{"formula": "In₇Cu₈AcO₁₆", "sg": "P2/m, no. 10", "xc": "HSE06", "total magnetic moment per atom [μB per atom]": 0.00}
{"formula": "MoGaTe₃", "sg": "P3, no. 143", "xc": "HSE06", "calculated lowest direct bandgap [eV]": 1.47, "bandgap calculated with spin–orbit coupling (SOC) [eV]": 1.30}
{"formula": "Ca3Hf2O7", "sg": "Cmc21", "case": "(100) surface", "xc": "r2SCAN", "surface formation energy [J/m2]": 0.99}
{"formula": "W3Ni4Pt2", "sg": "C2/m", "xc": "the RPA on the rivals' mixture (on r2SCAN's orbitals)", "RPA energy with respect to decomposition products [meV atom⁻¹]": 24}
{"formula": "InCuTe₂(100) slab", "sg": "P4₁2₁2, no. 92", "xc": "r2SCAN+rVV10", "ionization potential (IP) [eV]": 4.90}
{"formula": "NbPd", "sg": "P4/mmm", "xc": "r2SCAN", "mean atomic volume [Å^3/atom]": 16.1}
{"formula": "Mo₅Ti₂₅N₂₉", "sg": "P4, no. 75", "xc": "r2SCAN", "formation energy per atom [eV/atom]": -1.71}
{"formula": "Pb₂Si₂O₇", "sg": "C2, no. 5", "xc": "HSE06", "calculated lowest direct bandgap [eV]": 2.73}
{"formula": "Zn₅Ta₁₇", "sg": "P2/m, no. 10", "xc": "PBEsol", "calculated density [g cm⁻³]": 15.19, "energy relative to the most stable decomposition products [meV atom⁻¹]": 74, "DOS at E_F [per eV per atom]": 0.97}
{"formula": "CsTa10Nb4W12S4", "sg": "P4/mmm", "xc": "r2SCAN", "total magnetic moment per atom [μB per atom]": 0.00}
{"formula": "AlAgSi₂O₆", "sg": "C2/c, no. 15", "xc": "HSE06", "formation energy per atom [eV/atom]": -2.51}
{"formula": "Ga₆SbIO₁₄F₂", "sg": "P1, no. 1", "xc": "optB86b-vdW", "calculated E_gap [eV]": 1.00}
{"formula": "ZrCo3B2", "sg": "R-3m", "case": "interstitial H", "xc": "r2SCAN", "total magnetic moment of the cell with one extra H atom relative to the pristine cell [μ_B]": 0.00}
{"formula": "RuNa₇K₈C₁₆", "sg": "Pm, no. 6", "xc": "r2SCAN0", "calculated E_gap [eV]": 3.67}
{"formula": "CsCl-type RbF", "xc": "r2SCAN", "formation energy per atom [eV/atom]": -2.82, "lab value": "RbF (B1, Fm-3m): formation enthalpy = -557.7 kJ/mol, or -2.89 eV/atom (298.15 K)"}
{"formula": "TaAlRbO₃F₃", "sg": "I2₁2₁2₁, no. 24", "case": "He interstitial defect", "xc": "r2SCAN", "total magnetic moment of the cell with one extra He atom relative to the pristine cell [μ_B]": 0.00}
{"formula": "OsLa₂C", "sg": "P4/mbm, no. 127", "xc": "r2SCAN", "calculated E_gap [eV]": 0.00}
{"formula": "AlTcTi₂", "sg": "Cmcm, no. 63", "xc": "r2SCAN", "total magnetic moment per atom [μB per atom]": 0.00}
{"formula": "GaAs(100) slab", "sg": "Pnma, no. 62", "xc": "r2SCAN+rVV10", "ionization potential (IP) [eV]": 5.07, "lab value": "GaAs (F-43m): ionisation energy = 5.4 eV (single crystal, (100) face, 298 K, photoemission yield spectroscopy)"}
{"formula": "Os₃CoAs₈", "sg": "C2/m, no. 12", "case": "H interstitial defect", "xc": "r2SCAN", "remark": "in a cell of 12 atoms", "single-atom hydrogen binding energy in the host [eV]": -0.85, "relaxation volume of one H interstitial [Å3]": 4.1}
{"formula": "Zn2Be3Te5", "sg": "Cmc21", "xc": "r2SCAN", "shear modulus μ [GPa]": 33, "Young's modulus E [GPa]": 82}
{"formula": "TcCuO₄(110) slab", "sg": "Pbcn, no. 60", "xc": "r2SCAN+U+rVV10", "surface formation energy [J/m2]": 0.51}
{"formula": "AgCuBeSiTe4", "sg": "I-4", "xc": "HSE06", "calculated E_gap [eV]": 1.84}
{"formula": "α-NiS", "sg": "P63/mmc", "xc": "r2SCAN", "calculated density [g cm⁻³]": 5.35, "energy relative to the most stable decomposition products [meV atom⁻¹]": -28, "energy of cohesion [eV/atom]": 4.27, "lab value": "density = 5.5 g/cm³ (NiAs type); NiS (phase not stated): cohesive energy = 797 kJ/mol (heats of formation)"}